Simulation summary

At the r2SCAN+rVV10 level, Rb3PaV2Te6 (space group C2/m) shows an abs(m_spin) on Pa (SOC) of 0.38 Bohr magnetons, an abs(m_spin) on V (SOC) of 2.58 Bohr magnetons and a total spin magnetization with SOC of 5.97 μB per formula unit.
According to r2SCAN+rVV10, TlTcH2Br8 (space group C2/m) has an abs(m_spin) on Tc (SOC) of 1.80 Bohr magnetons.
At the DFT (r2SCAN) level, tetragonal Ni2UAs2 (space group #129) shows an abs(m_spin) on U (SOC) of 2.23 Bohr magnetons.
According to r2SCAN+U, monoclinic MnTlF4 (space group #15) has an abs(m_spin) on Mn (SOC) of 3.29 Bohr magnetons and a total spin magnetization with SOC of 4.00 μB per formula unit.
According to r2SCAN+rVV10, Ga2SbS4 (space group I4/m) has an abs(m_spin) on Sb (SOC) of 0.35 Bohr magnetons.
According to DFT (r2SCAN), Na2NpPuS4 (space group P2/m) has an abs(m_spin) on Np (SOC) of 3.47 Bohr magnetons, an abs(m_spin) on Pu (SOC) of 4.62 Bohr magnetons and a total spin magnetization with SOC of 8.72 μB per formula unit.
At the DFT (r2SCAN) level, tetragonal AuPt6Mn (space group #123) shows an abs(m_spin) on Mn (SOC) of 4.03 Bohr magnetons.
At the DFT (r2SCAN) level, tetragonal Ga5CrHf (space group #123) shows an abs(m_spin) on Cr (SOC) of 2.60 Bohr magnetons.
According to DFT (r2SCAN), cubic PtCa3Ba (space group #221) has an abs(m_spin) on Ba (SOC) of 0.24 Bohr magnetons and a total spin magnetization with SOC of 0.89 μB per formula unit.
At the DFT (r2SCAN) level, rhombohedral VHgF6 (space group #148) shows an abs(m_spin) on V (SOC) of 0.76 Bohr magnetons.
According to r2SCAN+U, rhombohedral GaNiBi2O6 (space group #146) has an abs(m_spin) on Ni (SOC) of 1.69 Bohr magnetons.
At the r2SCAN+U level, monoclinic PuTl2CsBr6 (space group #14) shows an abs(m_spin) on Pu (SOC) of 4.64 Bohr magnetons and a total spin magnetization with SOC of 4.85 μB per formula unit.
According to r2SCAN+U+rVV10, monoclinic CrAgI4 (space group #12) has an abs(m_spin) on Cr (SOC) of 3.31 Bohr magnetons and a total spin magnetization with SOC of 3.05 μB per formula unit.
At the DFT (r2SCAN) level, rhombohedral V3Ti3Sb2 (space group #155) shows an abs(m_spin) on V (SOC) of 1.10 Bohr magnetons.
According to DFT (r2SCAN), Cs2UTe3O12 (space group R-3m) has an abs(m_spin) on U (SOC) of 0.87 Bohr magnetons and a total spin magnetization with SOC of 1.06 μB per formula unit.
According to r2SCAN+rVV10, Ba2LaMnTe5 (space group Cmc21) has an abs(m_spin) on Mn (SOC) of 4.16 Bohr magnetons.
At the DFT (r2SCAN) level, Fr2KCdF6 (space group Fm-3m) shows an abs(m_spin) on Cd (SOC) of 0.20 Bohr magnetons and a total spin magnetization with SOC of 1.00 μB per formula unit.
At the DFT (r2SCAN) level, hexagonal VAuSe2 (space group #194) shows an abs(m_spin) on V (SOC) of 1.52 Bohr magnetons.
According to DFT (r2SCAN), triclinic Zr2PaNa3Se6 (space group #2) has an abs(m_spin) on Pa (SOC) of 0.86 Bohr magnetons and an abs(m_spin) on Zr (SOC) of 0.54 Bohr magnetons.
According to DFT (r2SCAN), tetragonal InCuTeO6 (space group #102) has an abs(m_spin) on Cu (SOC) of 1.02 Bohr magnetons.
According to DFT (r2SCAN), monoclinic PuThNa2N4 (space group #10) has an abs(m_spin) on Pu (SOC) of 2.12 Bohr magnetons and an abs(m_spin) on N (SOC) of 0.13 Bohr magnetons.
According to r2SCAN+U, monoclinic PuNpNa2Cl8 (space group #10) has an abs(m_spin) on Np (SOC) of 3.55 Bohr magnetons, an abs(m_spin) on Pu (SOC) of 4.53 Bohr magnetons and a total spin magnetization with SOC of 0.97 μB per formula unit.
At the r2SCAN+rVV10 level, monoclinic TcRbI6 (space group #12) shows an abs(m_spin) on Tc (SOC) of 2.20 Bohr magnetons and a total spin magnetization with SOC of 2.93 μB per formula unit.
According to r2SCAN+rVV10, monoclinic PuCdK2S4 (space group #10) has an abs(m_spin) on Pu (SOC) of 3.81 Bohr magnetons and a total spin magnetization with SOC of 3.85 μB per formula unit.